Simulation summary

Q: What does r2SCAN+D3(BJ)-ATM give for In4 N2 P1 Sb1 in #156 (-2% biaxial strain in the (0001) plane)?
A: The half-trace of the in-plane stress tensor (compression negative) is -2.448 GPa.

Q: What does Vashishta (force field) give for SiO2 in P21/c (-1.6% biaxial strain in the (001) plane)?
A: The half-trace of the in-plane stress tensor (compression negative) is -0.907 GPa.

Q: What does r2SCAN meta-GGA give for Co4 Rh1 in #87 (+2% biaxial strain in the (001) plane) (remark: doubtful: two programs disagree under PBEsol)?
A: The half-trace of the in-plane stress tensor (compression negative) is 3.454 GPa.

Task: estimate the PET-OMat-S+D3(BJ) (machine-learned potential) result for Ac1 H6 Rh1 in #166 (-1% biaxial strain in the (0001) plane).
Answer: half-trace of the in-plane stress tensor (compression negative) -1.539 GPa

Q: What does DFT-LDA give for Cu3 Sn1 in #194 (-1% biaxial strain in the (0001) plane)?
A: The half-trace of the in-plane stress tensor (compression negative) is -2.045 GPa.

Task: estimate the GGA-PBEsol result for Ag3 As11 in #8 (-1% biaxial strain in the (001) plane) (remark: doubtful: a label or description may not fit the structure that was computed).
Answer: half-trace of the in-plane stress tensor (compression negative) -0.729 GPa

Task: estimate the r2SCAN+rVV10 result for Sb2S2Se in R-3m (-2.25% biaxial strain in the (0001) plane).
Answer: half-trace of the in-plane stress tensor (compression negative) -2.606 GPa

Q: What does optB88-vdW give for Sn4SSeTe2 in R3m (+2.4% biaxial strain in the (11-20) plane)?
A: The half-trace of the in-plane stress tensor (compression negative) is 1.205 GPa.

Q: What does HISS give for C1 Ge2 Si4 Sn1 in #8 (-1.5% biaxial strain in the (001) plane)?
A: The half-trace of the in-plane stress tensor (compression negative) is -2.342 GPa.

Task: estimate the vdW-DF3-opt1 result for KAlSbH in R3m (-1% biaxial strain in the (0001) plane).
Answer: half-trace of the in-plane stress tensor (compression negative) -0.900 GPa

Q: What does rVV10 give for SbNTe in P21/c (+1% biaxial strain in the (001) plane)?
A: The half-trace of the in-plane stress tensor (compression negative) is 0.118 GPa.

Task: estimate the GGA-PBEsol result for rhombohedral BaBiO3 in R-3 (+1.5% biaxial strain in the (11-20) plane).
Answer: half-trace of the in-plane stress tensor (compression negative) 1.838 GPa

Task: estimate the SOGGA result for Ba2 Bi3 P1 Zn4 in #21 (+3% biaxial strain in the (001) plane).
Answer: half-trace of the in-plane stress tensor (compression negative) 2.420 GPa

Task: estimate the r2SCAN meta-GGA result for L21 Fe2GaV (-0.75% biaxial strain in the (001) plane).
Answer: half-trace of the in-plane stress tensor (compression negative) -3.553 GPa

Task: estimate the GGA-PBEsol result for Ga2 O5 Zn2 in #160 (+3% biaxial strain in the (10-10) plane, other dimensions held).
Answer: half-trace of the in-plane stress tensor (compression negative) 9.929 GPa

Task: estimate the r2SCAN+SOC result for WSe3 in Pm-3m (+1.6% biaxial strain in the (001) plane).
Answer: half-trace of the in-plane stress tensor (compression negative) 2.527 GPa